the Cl-decorated Σ5 (310)[001] symmetric tilt grain boundary in bcc W (replacing W, 6.3 solute atoms per nm²) was studied in DFT (r2SCAN) (remark: the solute changed the boundary's structure), where its minimum Cl–W separation equals 2.42 angstrom, its net Bader charge of the Cl solute atom equals -0.77 e and its grain boundary expansion relative to the clean boundary, measured along the boundary normal equals 0.15 angstrom. One NO molecule in As2Se3 in the amorphous state (energetically preferred site in one glass model, centered 3.03 Å from the nearest atom of the unperturbed network, closest approach N–As at 2.83 Å) was studied in rev-vdW-DF2 on r2SCAN+rVV10 geometries (remark: not checked against measurements; a learned potential made the glass; the search can miss sites where the gas takes an electron or reacts), where its gas insertion energy E_ins (w.r.t. the free gas, negative for binding) equals -0.37 eV. the gas-phase dissociative ionization e⁻ + As(NMe2)3 → As(NMe2)2 + NMe2⁺ (rearranged) + 2 e⁻ was studied in B2GP-PLYP-D3(BJ)//ωB97X-D3(BJ) (remark: not checked against measurements), where its thermodynamic threshold energy at 0 K equals 8.18 eV. initially bare α-Al2O3(1-102), after replacing 1.6 O per nm² by 2 Cl each (1.22 nm² cell) was studied in HSE06//r2SCAN+rVV10 (remark: a rebuilt layer, which a real surface needn't reach), where its vacuum-level shift ΔE_vac from the unmodified surface, with the slab-interior potential as reference equals 1.03 eV. gaseous InMe2(NCO) (name: (isocyanato)dimethylindium) was studied in binary-encounter-Bethe (BEB) theory on G0W0 levels//ωB97X-D3(BJ) (remark: not checked against measurements), where its 70 eV total electron ionisation (EI) cross-section equals 15.3 Å², its 100 eV total electron ionisation (EI) cross-section equals 15.2 Å², its 200 eV total electron ionisation (EI) cross-section equals 12.6 Å², its 500 eV total electron ionisation (EI) cross-section equals 7.67 Å² and its 1000 eV total electron ionisation (EI) cross-section equals 4.74 Å². An O atom (bonded to H and C, and to Ga of the surface; donating an H bond to O) of intact adsorbed MeOH on bare β-Ga2O3(010) (coverage 0.73 per nm²) was studied in r2SCAN+rVV10 (remark: the surface is metastable, as it has a lower form), where its interatomic distance between bonded O and H atoms equals 1.05 angstrom, its interatomic distance between bonded O and C atoms equals 1.44 angstrom, its adsorbate–surface O–Ga bond length equals 1.95 angstrom, its H···acceptor distance of the hydrogen bond donated to O equals 1.49 angstrom and its vertical distance above the highest heavy atom of the adsorbate-free surface equals 1.3 angstrom. SiCl3F* → SiCl2F* + Cl* on Si/Ti-terminated Ti5Si3(0001) was studied in harmonic transition-state theory on RPBE//rev-vdW-DF2 (remark: the program warned about an electronic state; the barrier may be too low, as DFT didn't follow the whole path), where its log10 kf(200 °C) in s⁻¹ equals 12.4, its log10 kf(300 °C) in s⁻¹ equals 12.4, its log10 kf(400 °C) in s⁻¹ equals 12.4, its log10 of the reverse rate constant in s⁻¹ at 300 °C, per site at unit coverages equals -3.7 and its base-10 logarithm of the reactive sticking coefficient at 300 °C equals 0.0. a single W adatom on 1.5% biaxially tensile-strained Cu(111) was studied in r2SCAN+rVV10, where its shortest distance to an Cu atom at the transition state of the lowest-barrier hop equals 2.46 angstrom, its adatom height at the transition state of the easiest hop, relative to the clean surface's outermost atom equals 1.92 angstrom, its net Bader charge at the saddle point of the lowest-energy hopping path equals 0.26 e and its size of the adatom's Hirshfeld spin moment at the activated state of the easiest hop equals 3.72 Bohr magnetons. Within RPBE//r2SCAN+rVV10, the reaction Br(g) → Br(surface) on initially bare Ru(10-10), after adsorbing 8.7 Br per nm² (0.92 nm² cell) (remark: r2SCAN+rVV10 missed its lab check; r2SCAN+rVV10's magnetism here may be an artefact) is found to have a mean reaction energy between zero coverage and this coverage of -2.63 eV. substitutional Mg on the Al site with a paired N vacancy at the 180° domain boundary on the (11-20) plane in wurtzite AlN (one defect pair per 107 Å² of armchair inversion boundary, overall charge +2, nonpolar parent-cell positions (0.333, 0.667, 0) and (-0.333, 0.333, 0)) was studied in r2SCAN on r2SCAN+rVV10 geometries (remark: not checked against measurements; uncorrected for its images' field, which can attract the wall), where its defect-to-DW binding energy (positive means attraction) equals 0.296 eV and its absolute energy difference between the two domains equals 0.000 eV. Within DFT (r2SCAN), polar orthorhombic (Pca21) Hf0.5Zr0.5O2 with Sc on 3.12% of the cation sites and P on 3.12% of the cation sites (stress-free, one quasi-random Hf15Zr15ScPO64 cell, uniform polarization reversal with oxygen crossing the cation planes, through Pbcm) (remark: the same calculation in r2SCAN+rVV10 missed its lab check; real films switch at far lower fields) is found to have an intrinsic coercive field from max. dE/dP along the path, forward switching of 36.0 MV/cm and an intrinsic coercive field from max. dE/dP along the path, backward switching of 36.5 MV/cm. Within DFT (r2SCAN), Pd on Ga's site in Ga3AlP4 (space group P-43m) (an ordered alloy) (remark: this charge state isn't settled) is found to have a Bader charge on Pd for defect charge state q = +1 of 0.01 e, a Bader charge on Pd for defect charge state q = 0 of 0.03 e and a Bader charge on Pd for defect charge state q = -1 of -0.03 e. An O atom (bonded to 4 Zn; 3.69 Å from the defect) at an O vacancy holding one H (charge +1; as H on metal; the missing O was bonded to 1 Ga and 2 Zn; nearest metals Ga at 1.8 Å, Zn at 1.9 Å, Zn at 2.4 Å, Zn at 3.3 Å and Zn at 3.6 Å) in amorphous Ga-Zn-O with Ga:Zn = 1:5 was studied in HSE06 on r2SCAN geometries (remark: such values missed their lab check; a learned potential made the glass), where its ¹⁷O QCC (C_Q) equals 1.75 MHz. Within hybrid DFT (HSE06), a regular Si atom (as a self-trapping site) near the interface of SiO2 on Si3N4 (within a-Si3N4, 5.4 Å beyond interface 1, first shell of 4 N) (remark: one site in one model; the carrier is trapped on other atoms nearby; this method missed its lab check) is found to have an energy of the vertical -1 → 0 charge transition level measured from the valence band edge of amorphous Si3N4 of 1.82 eV, a Franck-Condon relaxation energy in charge state 0 after the vertical transition from -1 of 1.50 eV and a configuration-coordinate difference ΔQ between the 0 and -1 charge states of 3.5 amu^½ Å. Within rev-vdW-DF2, one In atom filling a monovacancy 0.7 Å beneath the Mo(111) surface (remark: this method missed its lab check on pure metals) is found to have a substitution energy of In for Mo (In referenced to gas-phase InH3 minus 3/2 H2, Mo to solid Mo) of -2.21 eV and a segregation energy ΔE_seg referenced to a like site 5.2 Å beneath the surface (negative values favour this site) of -1.57 eV. The reaction O-H* + ZnCl2 → O-ZnCl* + HCl (first ligand exchange) on hydroxylated monoclinic HfO2(-111), with 2.3 terminal OH and 2.3 bridging OH per nm² (1.31 nm² cell) was studied in r2SCAN+rVV10, where its top of the slab's occupied states referenced to vacuum after the step once any gaseous product has left equals -6.56 eV, its lowest unoccupied eigenvalue of the final-state slab (E_vac = 0, any gas-phase product removed) equals -2.30 eV and its Δμz per cell (z outward, surface after the step minus surface before, any gaseous product removed) equals -0.09 e Å.